DFT results

SiGe [F-43m, no. 216], recoil event initiated on the silicon sublattice, E_recoil = 22.6 eV, single run, T = 0 K, N = 144 atoms, CN = 4 (Ge), PKA direction [1 1 0.17], 28° off the PKA→Ge bond vector, impact parameter b = 0.5 Å to Si 3.9 Å ahead | r2SCAN molecular dynamics | ΔE_pot at 415.27 fs (relative to the pristine crystal): 12.54 eV | ΔE_pot at 622.54 fs (relative to the pristine crystal): 9.21 eV | ΔE_pot at 931.57 fs (relative to the pristine crystal): 8.76 eV
HfO2 (hafnium oxide), recoil event initiated on the oxygen sublattice, monoclinic baddeleyite structure, axes a < b < c, β = 99°, bonded to 3 Hf, 192-atom cell at 0 K, kicked along [0.79 -1 0.68], 33° from pointing at a bonded neighbour, on a line that passes 1.0 Å from the O atom 2.6 Å ahead, one trajectory after a recoil of 29.7 eV | PBEsol on r2SCAN geometries (remark: not checked against measurements) | highest potential energy of any trajectory frame, referenced to the ideal crystal: 19.40 eV
MgO (magnesium oxide) [Fm-3m, no. 225], recoil event initiated on the oxygen sublattice, single 74 eV recoil event, 6 Mg nearest neighbours, 184-atom supercell at 0 K, initial velocity ~3° from [211] and 33° from the vector to one of those neighbours, aimed to miss the Mg atom 1.8 Å ahead by 1.1 Å | r²SCAN (remark: not checked against measurements; the pseudopotentials are a few % off in the closest collision) | highest potential energy of any trajectory frame, referenced to the ideal crystal: 51.34 eV
AlN (aluminum nitride) [P63mc, no. 186], recoil event initiated on the aluminum sublattice, B4 (wurtzite) structure, knock-on atom with 4 bonds to N, 192-atom box at 0 K, knock-on direction [-0.51 0.89 -0.38 -1], 42° from aiming at a first neighbour, N atom at forward distance 4.3 Å and lateral offset 0.5 Å, one simulation with 51.4 eV initial kinetic energy | r2SCAN molecular dynamics | ΔE_pot at 35.64 fs (relative to the pristine crystal): 28.41 eV | ΔE_pot at 54.31 fs (relative to the pristine crystal): 35.15 eV | ΔE_pot at 81.29 fs (relative to the pristine crystal): 33.22 eV | ΔE_pot at 120.12 fs (relative to the pristine crystal): 31.04 eV | ΔE_pot at 181.94 fs (relative to the pristine crystal): 27.54 eV | ΔE_pot at 271.56 fs (relative to the pristine crystal): 22.97 eV
Al2O3 (alumina), recoil event initiated on the oxygen sublattice, corundum structure, PKA coordinated by 4 Al, 190-atom supercell, T = 0 K, recoil direction about 3° from [10-10] and 39° from the direction to a bonded neighbor, impact parameter 0.2 Å with the O atom 2.9 Å ahead, single trajectory at a PKA energy of 56.3 eV | r2SCAN molecular dynamics | ΔE_pot at 28.26 fs (relative to the pristine crystal): 35.06 eV | ΔE_pot at 42.84 fs (relative to the pristine crystal): 38.83 eV | ΔE_pot at 61.87 fs (relative to the pristine crystal): 38.95 eV | ΔE_pot at 93.29 fs (relative to the pristine crystal): 34.52 eV | ΔE_pot at 139.65 fs (relative to the pristine crystal): 27.36 eV | ΔE_pot at 209.91 fs (relative to the pristine crystal): 25.88 eV
C (carbon) [Fd-3m, no. 227], recoil event initiated on the carbon sublattice, E_PKA = 27.1 eV, one run, T = 0 K, 184 atoms, CN = 4 (C), initial velocity along [-0.04 -0.73 1], 35° off the PKA→bonded neighbor vector, impact parameter b = 0.4 Å to C 2.5 Å ahead | r2SCAN molecular dynamics | ΔE_pot at 2.16 fs (relative to the pristine crystal): 4.67 eV | ΔE_pot at 3.25 fs (relative to the pristine crystal): 9.26 eV | ΔE_pot at 5.04 fs (relative to the pristine crystal): 12.55 eV | ΔE_pot at 7.22 fs (relative to the pristine crystal): 13.81 eV | ΔE_pot at 10.78 fs (relative to the pristine crystal): 20.07 eV | ΔE_pot at 15.83 fs (relative to the pristine crystal): 23.24 eV
Si3N4 (silicon nitride), recoil event initiated on the silicon sublattice, β-Si3N4 lattice, 182 atoms, T = 0 K, one run, 35.7 eV primary knock-on atom with 4 bonds to N, launched about 3° off [10-10] at 51° to the vector to a bonded neighbour, aimed to miss the Si atom 2.8 Å ahead by 1.1 Å | r²SCAN (remark: not checked against measurements) | highest potential energy of any trajectory frame, referenced to the ideal crystal: 28.17 eV
Si (silicon) [Fd-3m, no. 227], recoil event initiated on the silicon sublattice, E_PKA = 17.2 eV, one run, T = 0 K, 144 atoms, CN = 4 (Si), initial velocity along [1 0.31 -0.38], 56° off the PKA→bonded neighbor vector, impact parameter b = 0.2 Å to Si 4.5 Å ahead | r²SCAN (remark: not checked against measurements) | highest potential energy of any trajectory frame, referenced to the ideal crystal: 15.22 eV
Si2N2O (disilicon dinitride oxide), recoil event initiated on the oxygen sublattice, sinoite structure, c < b < a, PKA bonded to 2 Si, 200-atom supercell, 0 K, recoil away from a neighbor about 3° off their bond axis, 29° from the direction to a bonded neighbor, 99° from the c axis, impact parameter 0.5 Å with the N atom 2.7 Å ahead, single trajectory, PKA energy 20.6 eV | r2SCAN molecular dynamics | ΔE_pot at 28.94 fs (relative to the pristine crystal): 13.64 eV | ΔE_pot at 41.24 fs (relative to the pristine crystal): 16.08 eV | ΔE_pot at 62.98 fs (relative to the pristine crystal): 16.31 eV | ΔE_pot at 94.5 fs (relative to the pristine crystal): 14.53 eV | ΔE_pot at 140.48 fs (relative to the pristine crystal): 13.63 eV | ΔE_pot at 210.88 fs (relative to the pristine crystal): 13.27 eV
Ge [Fd-3m], recoiling Ge atom, bonded to 4 Ge, 144-atom cell at 0 K, kicked along [0.69 1 -0.38], 54° from pointing at a bonded neighbour, on a line that passes 1.3 Å from the Ge atom 4.5 Å ahead, one trajectory after a recoil of 27.1 eV | PBEsol on r2SCAN geometries (remark: not checked against measurements) | highest potential energy of any trajectory frame, referenced to the ideal crystal: 17.02 eV
SiC (silicon carbide) [P63mc, no. 186], recoil event initiated on the carbon sublattice, 4H polytype, PKA on one of the inequivalent sites with 4 Si nearest neighbors, 192-atom supercell at 0 K, recoil along [-0.03 -0.97 1 0.8], 57° from the direction to a bonded neighbor, impact parameter 1.6 Å with the Si atom 4.1 Å ahead, single trajectory at a PKA energy of 22.6 eV | r2SCAN molecular dynamics | ΔE_pot at 2.36 fs (relative to the pristine crystal): 2.09 eV | ΔE_pot at 3.55 fs (relative to the pristine crystal): 4.06 eV | ΔE_pot at 4.78 fs (relative to the pristine crystal): 6.02 eV | ΔE_pot at 7.43 fs (relative to the pristine crystal): 8.85 eV | ΔE_pot at 11.18 fs (relative to the pristine crystal): 11.62 eV | ΔE_pot at 16.42 fs (relative to the pristine crystal): 14.96 eV
GaAs [F-43m], recoiling As atom, bonded to 4 Ga, 144-atom cell at 0 K, kicked about 3° off [100], 52° from pointing at a bonded neighbour, on a line that passes 1.9 Å from the Ga atom 4.3 Å ahead, one trajectory after a recoil of 13.1 eV | r2SCAN molecular dynamics | ΔE_pot at 6.91 fs (relative to the pristine crystal): 0.87 eV | ΔE_pot at 8.92 fs (relative to the pristine crystal): 1.38 eV | ΔE_pot at 13.07 fs (relative to the pristine crystal): 2.59 eV | ΔE_pot at 19.82 fs (relative to the pristine crystal): 4.32 eV | ΔE_pot at 27.38 fs (relative to the pristine crystal): 5.33 eV | ΔE_pot at 41.83 fs (relative to the pristine crystal): 6.40 eV
SiO2, recoiling O atom, α-quartz structure, bonded to 2 Si, 180-atom cell at 0 K, kicked along [-0.37 -0.63 1 -0.83], 23° from pointing at a bonded neighbour, on a line that passes 0.6 Å from the Si atom 1.5 Å ahead, one trajectory after a recoil of 35.7 eV | r²SCAN (remark: not checked against measurements) | highest potential energy of any trajectory frame, referenced to the ideal crystal: 25.56 eV